alpha-Al2O3, (Hf_Al–Vac_Al) defect complex, in the lowest-energy configuration along its migration path | r2SCAN (remark: not checked against measurements) | minimum principal component of the elastic dipole tensor, charge state -2, Fermi level at the valence band maximum (positive for expansion) 15.9 eV | median eigenvalue of P_ij for q = -2 and E_F = E_v (positive = lattice expansion) 19.7 eV | P_1 in the -2 charge state for E_F = E_v (elastic dipole principal values ordered P_1 ≥ P_2 ≥ P_3, positive for dilatation of the crystal) 30.3 eV
gas-phase dissociative electron attachment e⁻ + Ti(OtBu) → Ti⁻ + OtBu | PBE0-D3(BJ)//ωB97X-D3(BJ) (remark: not checked against measurements; a ground state's spin is unsure) | 0 K thermochemical threshold energy 3.67 eV
PH2 adsorbed on θ-CuAl2(001) with Al termination | rev-vdW-DF2 | minimum adsorbate–surface P–Al distance 2.41 Å | P–H bond length in the adsorbate 1.43 Å
a-InGaZnO4 at a low density of 4.75 g/cm³, Ga atom (neighbours O at 1.81, 1.83, 1.86 and 1.94 Å; nearest metal Zn at 2.90 Å; 2.38 Å from the defect) at interstitial H (charge +1; as a hydroxyl; nearest metals Ga at 2.4 Å, Ga at 2.6 Å, Zn at 2.7 Å, Zn at 2.9 Å and In at 3.2 Å) | r2SCAN (remark: not checked against measurements; a learned potential made the glass; without the cell's charged background, about 0.2 eV higher per unit of positive charge; with the core hole its sign may differ) | initial-state Ga 1s core-level shift (CLS) from the mean Ga binding energy in the defect-free film 0.33 eV | change in the atom's initial-state Ga 1s binding energy on introducing the defect 0.54 eV
α-quartz SiO2 (space group P3221), (Ga_Si–H_i) defect complex, overall spin moment 1 μB when the defect charge is -1, 0 μB when it is -2, metastable arrangement when it is -1 | r2SCAN (remark: one charge is never the lowest (negative U); the pair isn't bound at some charges) | mass-weighted structural difference ΔQ = (Σ m_i ΔR_i²)^½ between charge states -1 and -2 4.26 amu^½ Å | largest shift in atomic position between the relaxed -1 and -2 charge states 0.68 Å
amorphous Si3N4, surface groups: 4.3 NH2/nm² + 4.3 NH/nm², reaction [CHO2]* + Mo(CO)6 → [CHO2]Mo(CO)5* + CO at a full inhibitor layer of HCOOH (bound by HCOOH + NH2* → CHO2* + NH3; 4.3 per nm²), 1.16 nm² slab cell, gas phase at 10 Pa | transition-state theory on HSE06-D3(BJ)//r2SCAN+rVV10 (remark: not checked against measurements; an unconfirmed saddle; its edge-sharing tetrahedra may be unusually reactive; one patch of a glass that a learned potential made; the separated products may be too high; the slab has a lower form; with estimated vibrations) | lg(r_net / s⁻¹) per site, competing pathways excluded, T = 150 °C -10.2 | lg(r_net / s⁻¹) per site, competing pathways excluded, T = 250 °C -8.2 | lg(r_net / s⁻¹) per site, competing pathways excluded, T = 350 °C -6.8
A15 Nb3Al (space group Pm-3n), r²SCAN geometry | HSE06 + Boltzmann transport with a constant mean free path (remark: not checked against measurements; the lattice has imaginary phonons at 295 K in one or more functionals) | relative resistivity change in a transverse magnetic field (orbital effect, averaged over three axes, B times mean free path of 100 T nm) 4.1 % | relative resistivity change in a transverse magnetic field (orbital effect, averaged over three axes, B times mean free path of 1000 T nm) 77 % | longitudinal orbital MR ratio [ρ(B) − ρ(0)]/ρ(0) at Bℓ = 100 T nm, three-axis mean 1.5 % | longitudinal orbital MR ratio [ρ(B) − ρ(0)]/ρ(0) at Bℓ = 1000 T nm, three-axis mean 16 %
SbO(OH)⁻ formation by electron attachment to gas-phase SbO2(OH) with loss of a neutral oxygen atom | r2SCAN-D4//ωB97X-D3(BJ) (remark: not checked against measurements) | 0 K thermochemical threshold energy 0.98 eV
reaction C2* → 2 C* on Si-terminated PtSi(011) (axes b < a < c) | harmonic transition-state theory on optB88-vdW//rev-vdW-DF2 (remark: the same calculation in rev-vdW-DF2 missed its lab check on barriers; the surface itself rearranges) | log10 k_fwd (s⁻¹) at 200 °C -14.2 | log10 k_fwd (s⁻¹) at 300 °C -9.6 | log10 k_fwd (s⁻¹) at 400 °C -6.3 | log10 of the site-normalized backward rate constant in s⁻¹ at unit coverages, 300 °C 6.8
dissociation of adsorbed SiH2 into adsorbed SiH and H on Ru(10-15) | rev-vdW-DF2 (remark: not checked against measurements) | ΔE_rxn (species adsorbed separately) -0.93 eV
O vacancy in amorphous In–Ga–O with a cation ratio In:Ga of 2:1, Δμ = 0 relative to ½O2, E_F = CBM, sample 2 with 180 atoms | DD-PBE0 (remark: a learned potential made the glass; not checked against measurements; the highest saddle's energy is only estimated) | ΔE_f(min) + ΔE_m(long-range) for charge state +2 3.62 eV
gas-phase reaction CrO2Et2 → CrO2HEt + C2H4 | transition-state theory on ωB97M(2)//ωB97M-V (remark: not checked against measurements) | log10(k∞/s⁻¹) at 200 °C -0.6 | log10(k∞/s⁻¹) at 300 °C 1.9 | log10(k∞/s⁻¹) at 400 °C 3.6